Simulation summary

Ba₂NCl(101̄1) (space group R3̄m) (terminated by a half layer of Cl, with Ba beneath) was studied in r2SCAN+rVV10, where its surface energy σ equals 0.6 J m⁻².
Within DFT (r2SCAN), VFeP(210) (space group Pnma) (P-terminated, with V beneath) is found to have a surface energy σ of 2.1 J m⁻².
hexagonal GST(0001) (Te-terminated, with Ge beneath) was studied in r2SCAN+rVV10, where its surface energy σ equals 0.1 J m⁻².
Within r2SCAN+U, hexagonal strontium nickelate(101̄0) (Sr-terminated, with O beneath) is found to have a surface energy σ of 0.7 J m⁻².
Within DFT (r2SCAN), CoAlSi(001) (space group P2₁/m) (Al-terminated, with CoSi beneath) is found to have a surface energy σ of 1.6 J m⁻².
cubic Laves phase lanthanum dialuminide(100) (space group Fd3̄m) (terminated by a half layer of Al, with La beneath) was studied in DFT (r2SCAN), where its surface energy σ equals 1.2 J m⁻².
DyRh₂Ge₂(001) (space group I4/mmm) (terminated by a half layer of Dy, with Ge beneath) was studied in DFT (r2SCAN), where its surface energy σ equals 1.3 J m⁻².
Rb₃Au₃Sb₂(0001) (space group R3̄m) (terminated by a half layer of Rb, with Sb beneath) was studied in r2SCAN+rVV10, where its surface energy σ equals 0.3 J m⁻².
Within DFT (r2SCAN), MgHf₂In₃(001) (space group Cmmm) (terminated by a half layer of MgIn₂, with Hf₂In beneath) is found to have a surface energy σ of 1.4 J m⁻².
carbon(0001) (space group R3̄m) (C-terminated, with C beneath) was studied in r2SCAN+rVV10, where its surface energy σ equals 0.2 J m⁻². As measured, C (graphite, P63/mmc) has a surface energy of 0.11 J/m² ((0001) face, basal plane, approximate).
Within DFT (r2SCAN), YIn(BO₃)₂(011̄2) (space group R3̄) (terminated by a half layer of O, with a half layer of B₂O₂, a half layer of O and YIn beneath) is found to have a surface energy σ of 1.1 J m⁻².
DyCoGa₅(101) (space group P4/mmm) (terminated by a half layer of Dy, with Ga beneath) was studied in DFT (r2SCAN), where its surface energy σ equals 1.4 J m⁻².
Within DFT (r2SCAN), CaAuP(101̄0) (space group P6₃/mmc) (AuP-terminated, with 2 Ca beneath) is found to have a surface energy σ of 1.1 J m⁻².
SrAg₂SiSe₂S₂(100) (space group C2) (Ag-terminated, with SeS beneath) was studied in DFT (r2SCAN), where its surface energy σ equals 0.4 J m⁻².
Within DFT (r2SCAN), the (010) surface of Li3PS4 (space group Pmn21) (ending in Li2S2 over PS) is found to have a surface energy σ of 0.3 J m⁻².
Within DFT (r2SCAN), Mg₅Pd₆Si(001) (space group Cmmm) (terminated by a half layer of Mg, with 3 Pd beneath) is found to have a surface energy σ of 1.4 J m⁻².
Within DFT (r2SCAN), the (011) surface of wolframite-type GaTaO4 (space group P2/c) (ending in O over Ga) is found to have a surface energy σ of 1.2 J m⁻².
Within DFT (r2SCAN), Y₂Mg₃Ag₂(001) (space group C2/m) (Mg-terminated, with Y beneath) is found to have a surface energy σ of 1.0 J m⁻².
Dion–Jacobson layered perovskite CsSr₂Nb₃O₁₀(101) (terminated by a half layer of O, with O and Sr beneath) was studied in DFT (r2SCAN), where its surface energy σ equals 0.8 J m⁻².
Ba₂PdO₃(101) (space group Immm) (Ba-terminated, with O beneath) was studied in DFT (r2SCAN), where its surface energy σ equals 0.9 J m⁻².
Y₂ZnO₄(100) (space group C2/m) (O-terminated, with O and Y beneath) was studied in DFT (r2SCAN), where its surface energy σ equals 0.7 J m⁻².
Within DFT (r2SCAN), the (001) surface of Pd3Sn4 (space group C2/m) (ending in PdSn over Sn) is found to have a surface energy σ of 0.9 J m⁻².
yttrium scandate(101̄2) (space group P6₃/mmc) (terminated by a half layer of O, with ScO beneath) was studied in DFT (r2SCAN), where its surface energy σ equals 1.4 J m⁻².
Within DFT (r2SCAN), the (011) surface of ZrNb2C2 (space group Immm) (ending in Nb over C) is found to have a surface energy σ of 2.5 J m⁻².